Calculated properties

Q: What does r2SCAN+rVV10 give for Nb₅N₆ [P6₃/mcm] (remark: doubtful)?
A: The density of states N(E) averaged over approximately EF ± 0.4 eV is 0.279 states/eV per atom.

Task: estimate the r²SCAN result for Ti₄Ta₃VC₈ [C2/m] (uniaxial ε_[001] = +2.4%, ε⊥ = 0) (remark: doubtful: the average over energy may be far from the value at the Fermi level itself, and can even change the other way).
Answer: density of states N(E) averaged over approximately EF ± 0.4 eV 0.340 states/eV per atom

Task: estimate the r²SCAN result for Nb₃VO₈ [Cmmm] (-1% axial strain in the [010] direction) (remark: not the ground state).
Answer: density of states N(E) averaged over approximately EF ± 0.4 eV 0.287 states/eV per atom, spin polarization near EF 62.72 %, energy relative to the unstrained structure 1.447 meV/atom and uniaxial stress (tension positive) -4.006 GPa

Task: estimate the GGA-PBEsol result for monoclinic Ni₄B₃.
Answer: density of states N(E) averaged over approximately EF ± 0.4 eV 0.410 states/eV per atom

Q: What does LDA give for MnFeNi₂P₂ [Pmn2₁]?
A: The density of states N(E) averaged over approximately EF ± 0.4 eV is 0.727 states/eV per atom, the spin polarization near EF is -47.50 % and the largest local magnetic moment (spin contribution) is 2.401 Bohr magnetons.

Task: estimate the GGA-PBEsol result for HfZrCN [P2/m] (starting from P2/m structure 2).
Answer: density of states N(E) averaged over approximately EF ± 0.4 eV 0.240 states/eV per atom and relative energy E_rel vs. the P2/m (form 1) polymorph -4.350 meV/atom

Task: estimate the GGA-PBE result for W2VCrN4 [Pmm2] (+1% uniaxial strain along [100]).
Answer: density of states N(E) averaged over approximately EF ± 0.4 eV 0.553 states/eV per atom, energy relative to the unstrained structure 1.421 meV/atom and uniaxial stress (tension positive) 4.801 GPa

Q: What does LDA give for Ag₆TeSe₅ [P3m1]?
A: The density of states N(E) averaged over approximately EF ± 0.4 eV is 0.338 states/eV per atom.